lanthanum yttrium aluminum oxide LaYAl₂O₆ (Pmc2₁, no. 26), (010) face
functional: DFT (r2SCAN)
ionization potential: 6.3 eV

NaBa2SrCaB3N6 (C2/m), (100) surface
functional: DFT (r2SCAN)
ionization potential: 4.1 eV

ordered Mg₀.₂₅Zn₀.₇₅O (Cmcm, no. 63), (110) face
functional: DFT (r2SCAN)
ionization potential: 6.0 eV

aluminum vanadium oxide Al₂VO₄ (P4₁22, no. 91), (110) face
functional: r2SCAN+U
ionization potential: 3.8 eV

gold scandium sulfide AuScS₂ (R3̄m, no. 166), (011̄2) face
functional: DFT (r2SCAN)
ionization potential: 6.0 eV

double perovskite Cs₂NaInCl₆, (111) face
functional: r2SCAN+rVV10
ionization potential: 6.0 eV

Ba₂SbBr (R3̄m, no. 166), (0001) face
functional: DFT (r2SCAN)
ionization potential: 3.8 eV

BaSrAlTaO6 (P4/nmm), (210) surface
functional: DFT (r2SCAN)
ionization potential: 5.2 eV

aluminum thorium fluoride AlThF₇ (P2₁2₁2₁, no. 19), (210) face
functional: DFT (r2SCAN)
ionization potential: 9.9 eV

KBaScMoO₆ (P4/nmm, no. 129), (001) face
functional: DFT (r2SCAN)
ionization potential: 4.2 eV

NbAsO₄ (P2₁/c, no. 14), (100) face
functional: r2SCAN+D3
ionization potential: 7.3 eV

Ga₅AlSb₅As (P3m1, no. 156), (112̄0) face
functional: r2SCAN+rVV10
ionization potential: 5.0 eV

KSc3O5 (Cmcm), (130) surface
functional: r2SCAN+rVV10
ionization potential: 4.9 eV

SnSe2 (P2/m), (10-1) surface
functional: r2SCAN+rVV10
ionization potential: 5.7 eV

Ag2S2O7 (C2/c), (010) surface
functional: r2SCAN+rVV10
ionization potential: 7.1 eV

barium magnesium nitride BaMg₂N₂ (P3̄m1, no. 164), (011̄1) face
functional: r2SCAN+rVV10
ionization potential: 2.6 eV

Ag₂MgSiSe₄ (I4̄2m, no. 121), (001) face
functional: r2SCAN+rVV10
ionization potential: 5.2 eV

SrCaBiTaO₆ (P2₁, no. 4), (100) face
functional: DFT (r2SCAN)
ionization potential: 5.7 eV

Ba₂Al₂Si₂O₈Te (R3̄, no. 148), (0001) face
functional: DFT (r2SCAN)
ionization potential: 5.4 eV

TiO(NO3)2 (Cmc21), (110) surface
functional: r2SCAN+U+rVV10
ionization potential: 8.3 eV

sodium lithium molybdenum selenide Na₃LiMo₆Se₈ (P1̄, no. 2), (010) face
functional: DFT (r2SCAN)
ionization potential: 3.5 eV

zinc scandium gallium oxide Zn₂ScGaO₅ (P6₃/mmc, no. 194), (101̄0) face
functional: DFT (r2SCAN)
ionization potential: 6.2 eV

CuAsSe (Pbcn), (100) surface
functional: DFT (r2SCAN)
ionization potential: 4.5 eV

CaV3O8 (C2/m), (11-2) surface
functional: DFT (r2SCAN)
ionization potential: 6.3 eV

bismuth tantalum oxide BiTa₃O₉ (P2₁/m, no. 11), (102̄) face
functional: DFT (r2SCAN)
ionization potential: 6.9 eV

copper indium hafnium sulfide CuInHfS₄ (P4₁22, no. 91), (110) face
functional: r2SCAN+rVV10
ionization potential: 5.6 eV

gallium aluminum selenide GaAlSe₃ (I4₁/amd, no. 141), (001) face
functional: r2SCAN+rVV10
ionization potential: 5.7 eV

PbFCl-type ZrOS, (001) face
functional: DFT (r2SCAN)
ionization potential: 7.0 eV

scandium tantalum nitride Sc₅Ta₃N₁₀ (C2/m, no. 12), (151) face
functional: DFT (r2SCAN)
ionization potential: 4.4 eV

CuZn₅S₅I (Pmc2₁, no. 26), (010) face
functional: r2SCAN+rVV10
ionization potential: 4.5 eV

barium gallium oxide Ba₃Ga₂O₆ (I4/mmm, no. 139), (001) face
functional: DFT (r2SCAN)
ionization potential: 3.7 eV

Ag₂SiSe₃ (Cmc2₁, no. 36), (100) face
functional: r2SCAN+rVV10
ionization potential: 5.7 eV